{"compound": "slab model of the orthorhombic Pca21 HfO2 (101) surface (free-standing, 12 cation layers)", "system": "c as the polar axis, unpassivated", "method": "r²SCAN+rVV10", "remark": "not checked against measurements; it may have no barrier to the lower form; only metastable", "⟨dM–O⟩ for μ_2-O at the positive polar surface [Å]": 2.00, "mean Bader partial charge on oxygen atoms bridging 2 cations at the face toward which the polarization points [e]": -1.26, "⟨dM–O⟩ for μ_3-O at the positive polar surface [Å]": 2.13, "mean Bader partial charge on oxygen atoms bridging 3 cations at the face toward which the polarization points [e]": -1.32}